Simulation summary

[r2SCAN+rVV10] Cl-substituted 4H-SiC(0001):OH (initially one OH per top-layer Si, 3.1 OH nm⁻² replaced), cell area 0.98 nm² (remark: on the hexagonally stacked one of this polytype's two terraces; the starting surface has a lower form; this method missed its lab check on level shifts): Ev of the slab's upper half relative to E_vac = -6.33 eV, conduction band edge of the slab's upper half on the absolute (vacuum) scale = -3.40 eV
[HSE06 ΔSCF] SiO₂/Si(001) stack (structure 2), Si atom (bonded to 1 H at 1.49 Å and 3 Si at 2.27 to 2.33 Å; 1.2 Å into the Si from the interface) in a stack (remark: atoms' shifts narrowly missed their lab check; one small model of the interface; the frozen core made Si's shifts 12% too large in test molecules): Si 2p CLS vs. mean BE inside the Si = -0.01 eV
[HISS] an O vacancy holding one H in amorphous In-Ga-Zn oxide (In:Ga:Zn = 4:2:3), mean over sites (remark: a learned potential made the glass; not checked against measurements): reaction energy per H atom for vacancy filling by H₂ gas (negative if favourable), vacancy charge 0 empty and +1 filled, EF at the conduction band minimum = -0.31 eV, reaction energy per H atom for vacancy filling by H₂ gas (negative if favourable), vacancy charge +2 empty and +1 filled, EF at the conduction band minimum = -0.95 eV
[r²SCAN] hexagonal TaN (P-6m2), WC structure, sheared on the (0001) plane in the [1-100] direction, all other stresses zero: min. Ta-N distance at max. stress (neighbors defined at zero strain) = 2.12 Å, d_max(Ta–N) at peak stress over pairs that are neighbors at zero strain = 2.53 Å
[r²SCAN] TiN(001)/a-Al₂O₃/TiN(001) sandwich structure with 5.2 additional oxygen atoms per square nanometre, interface index 1 (remark: one small model of the interface): metal gate/oxide interface bond density for N-Al bonds = 1.7 per nm², average N-Al bond length across the metal gate/oxide interface = 2.29 Å, metal gate/oxide interface bond density for Ti-O bonds = 11.2 per nm², average Ti-O bond length across the metal gate/oxide interface = 1.83 Å
[LAK on r2SCAN geometries] InGaZnO₄ in the amorphous phase, Ga atom (bonded to 4 O; 3.50 Å from the defect) at an O vacancy (charge 0; the missing O was bonded to 3 In and 1 Ga; nearest metals In at 1.5 Å, In at 2.1 Å, Ga at 2.5 Å, In at 2.8 Å and Ga at 3.5 Å) (remark: such values missed their lab check; a learned potential made the glass): C_Q (e²qQ/h) of ⁷¹Ga = -8.6 MHz
[one-shot HSE06 on r2SCAN+rVV10 orbitals and geometries] free-standing (011) slab of nonpolar orthorhombic (Pbcn) ZrO₂ with 7 cation layers, pristine surface, indexed using lattice parameters 5.0, 5.6 and 5.2 Å (remark: not checked against measurements; the Pbcn crystal isn't quite a minimum; the film left that phase as it relaxed, and what it became depends on the search; the k-mesh can miss a band edge): ionisation energy I (mean of top and bottom faces) = 7.50 eV, Eea averaged over the two sides = 1.79 eV, computed band gap Eg (counting any surface states) = 5.71 eV
[CCSD(T)//ωB97X-D3(BJ)] the gas-phase dissociation Fe(allyl) → Fe + allyl (remark: not checked against measurements; a ground state's spin is unsure): bond dissociation energy at 0 K = 1.33 eV
[r2SCAN+rVV10] pyrrole adsorbed on Mo(110), with half a layer of O in threefold hollows (2×1), associative (non-dissociative) adsorption at 0.89 nm⁻² (remark: not checked against measurements): binding energy to the surface (negative if bound) = -1.05 eV
[BEEF-vdW on rev-vdW-DF2 geometries] Au(111) (clean surface), ordered monolayer of the thiol C10H5F17S (R-SH → RS* + ½ H2, R = 1H,1H,2H,2H-perfluorodecyl), molecular coverage 2.75 nm⁻², 1 per periodic cell (remark: not checked against measurements; without the herringbone reconstruction): work function of the bare surface = 5.37 eV
[r²SCAN] beryllium-substituted bulk Al₀.₆₇Sc₀.₃₃N in the graphite-like hexagonal phase (sheets held planar, 6.25% of cations substituted, compensated by removing 2.08% of the nitrogen), fully relaxed, single Al₂₉Sc₁₆Be₃N₄₇ SQS (remark: not checked against measurements): lattice parameter a = 3.419 Å, c-axis lattice parameter = 4.298 Å
[r2SCAN-D4/SMD//B3LYP-D4] aqueous cleavage of the Si-Si bond of SiH3-SiH3 (a cluster model of silicon) by two HF, extra explicit H2O: 3, etchant: 1 mol/L, preassociated, pathway: direct, no adduct (remark: this method missed its lab check; the change with temperature is unreliable): log10 k (Eyring, per bond, k in s⁻¹, 80 °C, 1 M preassociated etchant) = -5.4
[PBE0-D3(BJ)/SMD//B3LYP-D4] Si–O bond cleavage in Si(OSiH₃)F₂-OSiH₃ (a cluster model of SiO₂) by HF in aqueous solution, associative attack at 1 molar etchant, with 3 more water molecules included explicitly (remark: this method missed its lab check): G(reactant complex) − G(separated reactants) at 25 °C = 27.1 kJ mol⁻¹, ΔG‡(TS1) relative to separated reactants (Si–F formation + 2 H transfers, 25 °C) = 46.0 kJ mol⁻¹, Gibbs free energy of the first intermediate (adduct) relative to the separated reactants at 25 °C = 24.1 kJ mol⁻¹, Gibbs energy ΔG of the 2nd intermediate (addition complex) relative to the infinitely separated reactants at 25 °C = 39.0 kJ mol⁻¹, free energy at 25 °C of the third activated complex (cleavage of the Si-O bond) with the separated reactants taken as zero = 50.4 kJ mol⁻¹, G(product complex) − G(separated reactants) at 25 °C = 29.7 kJ mol⁻¹
[B2GP-PLYP-D3(BJ)//ωB97X-D3(BJ)] gaseous WF3Cl, name: chlorotrifluorotungsten (remark: not checked against measurements; a ground state's spin is unsure): vertical ionization energy = 9.33 eV, ionization energy (adiabatic) = 8.49 eV, VEA = 1.70 eV, adiabatic electron affinity = 2.32 eV
[DD-PBE0] amorphous In₂O₃ containing an Cl_i defect, site optimized at q = -1 to chloride, Cl bound to In neighbors at 2.58 Å, 2.60 Å and 2.96 Å, εF at the CBM, Cl chemical potential from ½Cl₂ (remark: a learned potential made the glass; not checked against measurements; one site in one model): E_f (q = -1) = -0.36 eV
[GGA-PBEsol] single Ru adatom on the Cu(111) surface alloy with 25 at.% Co in the outermost layer (remark: a lower site may have been missed; the added element's arrangement is assumed): closest Co separation at the energetically most favourable adsorption site = 2.15 Å, adsorption height at the most stable site, measured from the clean surface's topmost atom = 1.68 Å, Bader charge in the ground-state adsorption site = -0.01 e, magnitude of the Hirshfeld atomic spin population N↑ − N↓ of the adatom at the minimum-energy site = 2.01 Bohr magnetons
[ωB97X-D3(BJ)] gaseous SiFClBr⁻, singlet, anion of: bromochlorofluorosilyl radical: Si Hirshfeld charge = -0.02 e, F Hirshfeld charge = -0.28 e, Cl Hirshfeld charge = -0.33 e, Br Hirshfeld charge = -0.37 e
[ωB97M(2)//PBE0-D3(BJ)] gas-phase reaction GeCl3(OEt) → GeCl3 + OEt (remark: not checked against measurements): reaction enthalpy for bond cleavage at 298 K = 369.4 kJ mol⁻¹
[r2SCAN+rVV10] one Mn atom on free-standing monolayer 1H-MoTe2 with two Te vacancies, one in each face and as close as they can be, where it lands, in a periodic sheet of 61 atoms: HOMO energy referenced to vacuum at the atom-bearing face = -4.60 eV, LUMO energy relative to the vacuum level on the atom's side = -4.16 eV
[HSE] amorphous HfO₂ on an amorphous SiO₂ substrate, Si atom (bonded to 4 O at 1.62 to 1.63 Å; 5.2 Å into the amorphous SiO2 from the interface) in a stack (remark: one small model of the interface): ground-state Si partial charge from intrinsic atomic orbitals = 1.84 e
[harmonic transition-state theory on optB88-vdW//rev-vdW-DF2] surface reaction MoF₂* + H* → MoF* + HF* on the Si-terminated Mo₃Si(110) surface (remark: the same calculation in rev-vdW-DF2 missed its lab check on barriers; the saddle is only one stage's, and another may be higher; DFT didn't follow the whole path): lg(kf/s⁻¹) at 200 °C, site-normalised, unit coverages = 0.7, lg(kf/s⁻¹) at 300 °C, site-normalised, unit coverages = 2.9, lg(kf/s⁻¹) at 400 °C, site-normalised, unit coverages = 4.4, lg(k_rev/s⁻¹) at 300 °C, site-normalised, unit coverages = 6.8
[a collision-limit estimate on r2SCAN-D4//PBE0-D3(BJ)] gas-phase reaction Pt(EtCp)2 → Pt(EtCp) + EtCp (remark: not checked against measurements): log10 of the upper-bound first-order rate constant (s⁻¹) in the high-pressure limit at 200 °C = -12.4, log10 of the upper-bound first-order rate constant (s⁻¹) in the high-pressure limit at 300 °C = -6.5, log10 of the upper-bound first-order rate constant (s⁻¹) in the high-pressure limit at 400 °C = -2.3
[BEEF-vdW on rescaled rev-vdW-DF2 geometries] interstitial O atom in the subsurface layers of the Al/Ir-terminated IrAl(110) slab, weakest-bound of 5 O_ads per cell (9.8 nm⁻²) taken to its lowest-energy site with depth between 2.15 and 4.3 Å, the rest remaining O_ads (remark: the same calculation in rev-vdW-DF2 missed its lab check on pure metals; a whole plane shifted sideways, so it may depend on the slab's size; metastable, as a structure with a displaced host atom lies lower): relative energy (on-surface oxygen taken as zero) = 3.52 eV
[LDA] wurtzite Al₀.₇₅Sc₀.₂₅N with 16.7% La on the cation sublattice, (0001) film, equibiaxial strain -2%, one SQS realization, cell contents Al₂₈Sc₁₂La₈N₄₈ (remark: not checked against measurements): static dielectric constant in the c-plane, strain-clamped = 13.65, c-axis static dielectric constant, strain-clamped = 16.00
[PBEsol ΔSCF on r2SCAN+rVV10 geometries] pristine NiSi(010) in the Pnma setting with b as the smallest lattice parameter, C atom (in C8H13Pt; bonded to 3 C and Pt) of reacted Pt(MeCp)Me3 (split into C8H13Pt (on Si) and CH3 (on Si)), coverage = 0.89/nm2 (remark: not checked against measurements; the thin slab distorts; the surface is metastable, as it has a lower form; other products may be lower; a charge-transfer final state, so the main line may lie higher): core-level C 1s binding-energy shift (relative to C bonded to 3 C and Pt in gaseous Pt(MeCp)Me3, after adding the adsorbate-free surface's work function) = -0.76 eV
[ωB97X-D3(BJ)] gaseous BH3(SMe2), name: (dimethyl sulfide)trihydridoboron: center–ligand internuclear distance R(B–H) = 1.213 Å, d(B–S) = 1.939 Å, minimum H-B-H angle = 114 °, largest H–B–H bond angle = 115 °, smallest H–B–S bond angle = 103 °, largest ∠H–B–S = 105 °
[rev-vdW-DF2//r2SCAN+rVV10] amorphous Ta2O5 with 4.7 OH per nm², reaction [C2H3O2]* + Ru(tmm)(CO)3 → [C2H3O2]Ru(tmm)(CO)2* + CO (Ru(tmm)(CO)3 = tricarbonyl(trimethylenemethane)ruthenium) at a full inhibitor layer of acetic acid (bound by AcOH + OH* → C2H3O2* + H2O; 3.9 per nm²), 1.27 nm² cell (remark: not checked against measurements; one patch of a glass that a learned potential made; the slab has a lower form): reaction energy to the adsorbed products, relative to the separated reactants = 0.58 eV, overall reaction energy, separated reactants to separated products = 0.83 eV
[LDA] antipolar orthorhombic (Pbca) HfO2 with Al on 6.25% of the cation sites and compensating vacancies on 1.56% of the O sites, stress-free, one quasi-random Hf30Al2O63 cell (remark: not checked against measurements): energy above the polar orthorhombic phase (Pca2_1) = -3.2 meV per formula unit
[r2SCAN with a full core hole] amorphous In-Ga-Zn-O (In:Ga:Zn = 5:1:6), O atom (neighbours In at 2.13 Å (which has 6 O), In at 2.20 Å (6 O), In at 2.25 Å (6 O), In at 2.30 Å (6 O)), quenched configuration 3, free of defects, after an energy-lowering rearrangement, broadening width 1 eV, measured ZnO peak used as the energy calibration standard (remark: not checked against measurements; a learned potential made the glass): O K-edge absorption cross section at the 1st of 3 peaks = 1.17 Mb, peak absorption cross section at the oxygen K edge (2nd peak out of 3) = 0.69 Mb, O K-edge absorption cross section at the 3rd of 3 peaks = 0.84 Mb
[HSE] monoclinic HfO₂ (P2₁/c), C_{O}-Hᵢ, charge 0, spin 1/2, on the O site with 3 Hf at a mean 2.08 Å, about C1 symmetry, nucleus: Hf with 6 O at 2.08 to 2.21 Å, 1 C at 2.18 Å and 1 H at 2.24 Å, 2.18 Å from the atom with the most spin (remark: this charge is never the stable one; the isotropic part lacks core polarization): isotropic component of the ¹⁷⁷Hf hyperfine tensor = 24.6 MHz, ¹⁷⁷Hf anisotropic hyperfine parameter b (A∥ = a + 2b) = 3.55 MHz
[PBE0-D3(BJ)//ωB97X-D3(BJ)] Cl-atom loss on electron ionization of gaseous HfCl₄(C₂H₄) (products: HfCl₃(C₂H₄)⁺ + Cl + 2 e⁻) (remark: not checked against measurements): thermochemical threshold Eth(0 K) = 11.20 eV
[transition-state theory on rev-vdW-DF2//r2SCAN+rVV10] methylated a-SiO₂ representing SiOCH, with surface densities of 2.8 nm⁻² for Si-CH₃ and 1.4 nm⁻² for OH, bis(cyclopentadienyl)cobalt adsorbed on a full inhibitor layer of bis(dimethylamino)dimethylsilane (bound by SiMe2(NMe2)2 + H* → SiC4H12N* + C2H7N; 0.7 per nm²), supercell area of 1.45 nm² (remark: not checked against measurements; one patch of a glass that a learned potential made; the slab may have a lower form; with estimated vibrations): kB T² d ln k_des/dT for molecular desorption at 250 °C = 0.46 eV, log10 of the rate coefficient for molecular desorption in s⁻¹ at 150 °C = 10.7, log10 of the rate coefficient for molecular desorption in s⁻¹ at 250 °C = 11.8, log10 of the rate coefficient for molecular desorption in s⁻¹ at 350 °C = 12.5